r²SCAN gives TaNiP [Pnma] (r2SCAN structure, axes b < a < c) a ρ₀λ product along a (constant mean free path approximation) of 42.1 ×10⁻¹⁶ Ω m², a resistivity–mean free path product for transport along b, constant-λ approximation of 43.7 ×10⁻¹⁶ Ω m², a ρλ along the c axis at constant λ of 41.7 ×10⁻¹⁶ Ω m² and a ρ×λ figure of merit (constant mean free path, from the isotropic average of the conductivity tensor) of 42.5 ×10⁻¹⁶ Ω m².

transition-state theory on r2SCAN+rVV10 gives MoCl5 adsorbed on a full inhibitor layer of trichloro(propyl)silane (bound by Si(nPr)Cl3 → SiC3H7* + 3 Cl*; 2.0 per nm²) on clean molybdenum (110) surface (1.54 nm² periodic slab model) (remark: not checked against measurements; the inhibitors move aside, over an unknown barrier; with estimated vibrations) an Arrhenius activation energy of molecular desorption at 400 °C of 2.20 eV, a log10(A_des / s⁻¹) for molecular desorption at 400 °C of 18.1, a lg(k_des/s⁻¹), molecular desorption, T = 250 °C of -3.2, a lg(k_des/s⁻¹), molecular desorption, T = 400 °C of 1.6 and a lg(k_des/s⁻¹), molecular desorption, T = 550 °C of 4.6.

RPBE gives a substitutional cadmium dopant (CdNb) in Nb (niobium) (remark: the same calculation in PBEsol missed its lab check) a defect relaxation volume of 2.6 Å³, a slope of the defect formation energy versus biaxial strain in the (110) plane (tensile positive) of -14 meV/% and a slope of defect formation energy vs. axial tensile strain, uniaxial stress in the [100] direction of -8 meV/%.

HSE06 on r2SCAN geometries predicts that a Ga atom (bonded to 4 O; 3.25 Å from the defect) at an O vacancy (charge +2; the missing O was bonded to 2 Ga and 1 Zn; nearest metals Zn at 2.1 Å, Ga at 2.7 Å, Ga at 2.9 Å, Ga at 3.3 Å and Ga at 3.3 Å) in amorphous In-Ga-Zn oxide (In:Ga:Zn = 1:2:1) (remark: such values missed their lab check; a learned potential made the glass; includes a lasting rearrangement of the glass) has a ⁷¹Ga C_Q of 11.2 MHz.

TASK gives a Si dangling bond (backed by two Si and one O) near the interface of ZrO2/SiO2 on Si(001) (0.6 Å into the Si from interface 1, the upper (001) face of Si against SiO2) (remark: one site in one model; shallow levels aren't counted) a charge state of lowest formation energy with E_F at the silicon valence band edge of 1 e and a stable charge q with the Fermi energy at the bottom of the Si conduction band of 0.00 e.

rev-vdW-DF2 on r2SCAN+rVV10 geometries gives one Sc atom on a free-standing trigonal-prismatic (1H) WS2 monolayer with two adjacent S top-bottom pairs missing (remark: not checked against measurements) a cross-layer diffusion barrier starting at the landing site of 3.22 eV.

r2SCAN+rVV10 gives the reaction O-HfBr3* + H2O → O-HfBr2(OH)* + HBr (co-reactant's ligand exchange; following O-H* + HfBr4 → O-HfBr3* + HBr; the grafted Hf is bonded to one O and one OH of the surface) on hydroxylated α-cristobalite SiO2(101) with 4.9 single silanols per nm² (1.63 nm² simulation cell) a R(H-Br) in the transition-state geometry, new bond of 1.43 Å, a R(Hf-O) in the transition-state geometry, new bond of 1.92 Å, a TS bond length of the O–H bond that is cleaved of 2.12 Å, a TS bond length of the Hf–Br bond that is cleaved of 3.32 Å and a lower-bound estimate of the transition structure's imaginary frequency of 167 cm⁻¹.

HSE06 on r2SCAN geometries gives an In atom (neighbours O at 2.01, 2.09, 2.12 and 2.18 Å; nearest metal Zn at 2.92 Å; 2.03 Å from the defect) at an O vacancy (charge +1; the missing O was bonded to 2 In, 1 Ga and 1 Zn; nearest metals Ga at 1.8 Å, In at 2.0 Å, Zn at 2.4 Å, In at 2.7 Å and In at 3.6 Å) in amorphous oxide with a metal composition of In:Ga:Zn = 5:1:6 (remark: not checked against measurements; a learned potential made the glass; this method's Ga and In couplings were 30 to 70% too small in two measured radicals; the isotropic part lacks core polarization; this form is never the stable one in HSE06) an isotropic part of the ¹¹⁵In hyperfine tensor of 745 MHz, a principal ¹¹⁵In hyperfine coupling constant of least magnitude of 692 MHz, a ¹¹⁵In hyperfine coupling tensor principal component (intermediate in magnitude) of 706 MHz and a principal hyperfine parameter A_ii of ¹¹⁵In (largest in magnitude) of 836 MHz.

transition-state theory on rev-vdW-DF2 on r2SCAN+rVV10 geometries gives one Cl2 molecule in porous OSG low-k dielectric (SiCOH) with Si:CH3 = 3:2 (represented by Si27C18O45H54) (remark: not checked against measurements; the glass is a bond-switching model; may hold only below about 10^4 Pa; for the intact gas, which may also react with the glass; uncertain by an order of magnitude or more; a real film may be far more permeable; in some cells what the saddle joins is unconfirmed, or one of the path's saddles is unconfirmed, so the barrier may be too low, or the top is approximate, as no saddle converged, or a lower path may be missing, or the barrier is only a lower bound for its path) a 5-cell median of log₁₀ permeability at 25 °C in the dilute limit, with permeability in mol·m/(m²·s·Pa) of -10.8.

ωB97M-V//r2SCAN+rVV10 gives the reaction O-Hf(NEtMe)3* → O-HfH(NEtMe)2* + MeN=CHMe (β-hydride elimination; following O-H* + Hf(NEtMe)4 → O-Hf(NEtMe)3* + HNEtMe; the grafted Hf is bonded to two O of the surface) on monoclinic HfO2(-111) ALD starting surface with 2.3 terminal hydroxyls and 2.3 bridging hydroxyls (OH) per nm² (1.31 nm² simulation cell) (remark: not checked against measurements) a reaction energy to the separated products of 2.17 eV, an energy of reaction to the separated products, best of the sites examined of 2.02 eV, a surface reaction energy excluding product desorption of 1.68 eV and a desorption energy of the volatile product of 0.49 eV.

HSE06 predicts that a cobalt atom occupying an indium lattice site (CoIn) in cubic indium(III) oxide (global-minimum configuration found for each charge state) (remark: the supercell may bias an open shell's anisotropy; its two charges lie on unlike sites or axes; not checked against measurements) has a (0/-1) charge transition level above the VBM at -1.5% hydrostatic volume change of 2.146 eV, a (0/-1) charge transition level above the VBM at +1.5% hydrostatic volume change of 2.003 eV, an E_v-referenced 0/-1 charge-state transition energy at -2% biaxial strain in the (001) plane, most favourable orientation of 2.150 eV, an E_v-referenced 0/-1 charge-state transition energy at +2% biaxial strain in the (001) plane, most favourable orientation of 1.959 eV, a thermodynamic transition level (0/-1) relative to the valence band maximum, uniaxial stress along [110] giving -1% strain, energetically preferred orientation of 2.096 eV and a thermodynamic transition level (0/-1) relative to the valence band maximum, uniaxial stress along [110] giving +1% strain, energetically preferred orientation of 2.064 eV.

r²SCAN predicts that the lithium–vacancy complex (LiZn–VO) in InGaZnO4 (IGZO) [P2/m, #10] (cation-ordered structure, lowest-energy configuration for each charge state) (remark: not checked against measurements) has a lowest diagonal component of the elastic dipole tensor in its principal axes, for charge state +1 and a Fermi level at the valence band edge (positive if it swells the crystal) of -3.1 eV, a middle principal elastic dipole moment at charge +1, Fermi level at VBM (sign convention: positive expands the crystal) of -0.4 eV and a most positive principal value of the elastic dipole tensor for charge state +1, Fermi level pinned at the VBM (positive for an expansive defect) of 0.7 eV.

rev-vdW-DF2 gives PhSH adsorbed on TiN(111), with a full layer of O in the places of the next N (molecular adsorption, coverage 1.08 nm⁻²) (remark: not checked against measurements; an idealized termination) an E_ad (negative values indicate attraction to the surface) of -0.59 eV.

CCSD(T)//ωB97X-D3(BJ) gives the dissociative attachment of a free electron to VO(OH)3 (gas phase, products V(OH)3⁻ and O) (remark: not checked against measurements; a large triples correction) a thermochemical onset at 0 K of 5.66 eV.

ωB97M-V/SMD//B3LYP-D4 predicts that water attack on cluster-modeled SiGe (SiH(OH)2-GeH3) with Si-Ge bond rupture in aqueous solution (neat H₂O, associative path, 3 added explicit H₂O) (remark: this method missed its lab check; a lower path may exist; ωB97M-V's barriers for Ge and SiGe are far above those from measured etch rates) has a Gibbs energy of activation at 25 °C taken as the largest increase from the reactants or any preceding minimum of 74.4 kJ/mol and a log10 of the reaction rate per bond in 1/s from the Eyring equation for pure water at 25 °C of -0.2.

rev-vdW-DF2 gives one C atom filling a monovacancy 3.0 Å beneath the Ru(10-10) surface (C moves off-site on relaxation) a height h of C above the top atoms of the bare surface of -3.69 Å, a Δr(C) relative to the lattice site of 1.65 Å, a shortest d(C–Ru) of 1.96 Å, a net charge on carbon (Bader partitioning) of -0.67 e and a maximum relaxation distance of any host atom of 0.10 Å.

ωB97M-V//PBE0-D3(BJ) gives the gas-phase reaction SiMe(OMe)3 + HF → SiMeF(OMe)2 + MeOH (remark: not checked against measurements) a 298 K reaction enthalpy of -42.7 kJ/mol, a Δ_rG (298 K, 1 bar) of -49 kJ/mol, a Δ_rG (500 K, 1 bar) of -55 kJ/mol and a Δ_rG (700 K, 1 bar) of -60 kJ/mol.

r2SCAN on HSE06 geometries predicts that a magnesium atom occupying a silicon lattice site (MgSi) in 4H-silicon carbide [P63mc, #186] (4H polytype, charge +1, spin 3/2, on the quasi-cubic site of Si, about C3v symmetry, nucleus: Si with 4 C at 1.86 to 1.90 Å, 1.86 Å from the atom with the most spin, mean of 6 alike) has an atomic spin population (Voronoi partitioning) of 0.003 electrons.

ωB97M-V//ωB97X-D3(BJ) predicts that the reaction TeHI⁺(g) → TeI(g) + H⁺(g) (remark: not checked against measurements) has a ΔE_diss(0 K) of 7.42 eV.

r2SCAN-D4//ωB97X-D3(BJ) predicts that the dissociation of an isolated GeBr3I molecule into GeBr3 and I⁻ upon capture of a free electron (remark: not checked against measurements) has a thermochemical onset at 0 K of -0.69 eV.

HSE06 (partly with r2SCAN force constants) + T-matrix and Boltzmann transport predicts that H on As's site in zinc-blende InAs [F-43m] (charge +2, H relaxed off the site, like an interstitial beside a vacancy, no free-carrier scattering) (remark: the same calculation in r2SCAN missed its lab check on dopants that give free carriers; the defect's scattering is probably a little low) has a κ_ph (T = 300 K, n_def = 1 × 10¹⁷ cm⁻³) of 27.1 W/mK, a lattice thermal conductivity at 300 K for a defect concentration of 1 × 10¹⁸ cm⁻³ of 25.6 W/mK, a phonon contribution to the thermal conductivity at 300 K with 1 × 10¹⁹ defects per cm³ of 19.0 W/mK, a lattice thermal conductivity at 300 K for a defect concentration of 1 × 10²⁰ cm⁻³ of 9.32 W/mK and a κ_L at 300 K with 1 × 10²¹ defects/cm³ of 3.68 W/mK.

HSE06 gives L10 PdCd (remark: not checked against measurements) a total Fermi surface area, summed over both spins of 25.7 Å⁻², an average carrier speed at the Fermi level of 14.1 ×10⁵ m/s and a density of states at the Fermi level of 0.201 states/(eV atom).

CCSD(T)//ωB97X-D3(BJ) predicts that the electron-induced loss of a singly charged chlorine cation from gas-phase CuCl(N2) leaving neutral Cu(N2) and 2 free electrons (remark: not checked against measurements; a ligand is only loosely held, with no true bond) has a thermochemical onset at 0 K of 17.84 eV.

ωB97M-V/C-PCM//B3LYP-D4 gives the acidic hydrolysis of Si(SiH3)3–Br (a cluster model for Si after halogen-based etching) at its Si–Br bond by H3O⁺ in water (explicit solvation by 3 further H2O, 1 mol dm⁻³ etchant, by an associative mechanism) (remark: this method missed its lab check; rough, as its top isn't a saddle; probably too high, as the hydronium must stay beside the bond) a Gibbs energy of activation at 25 °C taken as the largest increase from the reactants or any preceding minimum of 95.9 kJ/mol and a log10 of the Eyring rate constant per bond (s⁻¹) at 25 °C and 1 M etchant of -4.0.